Computed values

HSE06 gives a Si dangling bond (backed by two Si and one O) with added F near the interface of Al-doped HfO2/SiO2 on Si(001) (0.5 Å into the silicon from its lower (001) interface with SiO2 (interface 4)) (remark: one site in one model) a net spin moment of the cell at charge 0 of 0.00 μB, a distance from the F atom to its nearest bonded neighbor, Si, in the 0 charge state of 1.597 Å and an IAO partial charge on F (charge state 0) of -0.54 e.
HSE06 predicts that interstitial H close to the interface of Al2O3 on the In-terminated (001) surface of InAs (2.0 Å into the InAs from interface 2, the lower cation-terminated (001) face of InAs against Al2O3, bonded to 1 As at charge +1, bonded to 1 In at charge -1) (remark: one site in one model) has a net spin moment of the cell at charge 0 of 1 μB, a distance from the H atom to its nearest bonded neighbor, As, in the 0 charge state of 1.604 Å, an IAO partial charge on H (charge state 0) of -0.02 e and a largest local magnetic moment by Hirshfeld analysis, on In, charge state 0 of 0.24 μB.
HSE06 predicts that a Si-site vacancy close to the SiO2/Si0.5Ge0.5(001) interface with relaxed Si0.5Ge0.5 (4.9 Å into Si0.5Ge0.5 from interface 2, local environment 2 Ge + 2 Si) (remark: one site in one model) has a net spin moment of the cell at charge -1 of 1 μB, a minimum Si–Si distance across the vacancy (q = -1) of 2.71 Å and a largest local magnetic moment by Hirshfeld analysis, on Ge, charge state -1 of 0.29 μB.
HSE06 gives As substituting for Se in free-standing monolayer GaSe (remark: such sites, shapes and spins missed their lab check) a total spin magnetization for charge state -1 of 0.0 μB, a d_min(As–Ga) in charge state -1 of 2.42 Å and a Bader charge of As for the defect in charge state -1 of -0.65 e.